DFT results

Calculations on orthorhombic Sr4Pt3P (Pmm2) with PBEsol (remark: without LO-TO splitting) yield a highest zone-center phonon of 327 cm-1.
Calculations on hexagonal Y3Ni2Hg3 (P-62m) with MACE-MPA-0 (machine-learned potential) (remark: without LO-TO splitting) yield a highest zone-center phonon of 137 cm-1.
With PET-OMat-S (machine-learned potential), we obtain for orthorhombic HfIrSn (Pnma) (remark: without LO-TO splitting) a highest zone-center phonon of 198 cm-1.
Calculations on monoclinic Fe2PdMn6 (C2/m) with SevenNet-0 (machine-learned potential) (remark: not the ground state; without LO-TO splitting) yield a highest zone-center phonon of 270 cm-1.
Calculations on rhombohedral YInS2 (R-3m) with PET-MAD-S 1.6 (machine-learned potential) (remark: without LO-TO splitting) yield a highest zone-center phonon of 267 cm-1.
Calculations on orthorhombic Ag2UO4 (Cmmm) with MACE-MPA-0 (machine-learned potential) (remark: without LO-TO splitting) yield a highest zone-center phonon of 548 cm-1.
Calculations on tetragonal Y5NiTe4 (I4/m) with MACE-MPA-0 (machine-learned potential) (remark: without LO-TO splitting) yield a highest zone-center phonon of 183 cm-1.
With PET-OMat-S (machine-learned potential), we obtain for orthorhombic IrPtNiSi3 (Pmm2) (remark: without LO-TO splitting) a highest zone-center phonon of 431 cm-1.
Calculations on hexagonal TaCr2AlC2 (P6_3/mmc) with PET-OMat-S (machine-learned potential) (remark: without LO-TO splitting) yield a highest zone-center phonon of 624 cm-1.
With PET-OMat-S+D3(BJ) (machine-learned potential), we obtain for triclinic C4H12F4O2Se2Sn2 (P-1) (pressurized to 2 GPa) (remark: without LO-TO splitting) a highest zone-center phonon of 3122 cm-1.
With PET-OMat-S (machine-learned potential), we obtain for orthorhombic TaVPt4Ni2 (C222) (remark: without LO-TO splitting) a highest zone-center phonon of 204 cm-1.
Calculations on Au6CdAs (Pmm2) with r2SCAN (remark: without LO-TO splitting) yield a highest zone-center phonon of 140 cm-1.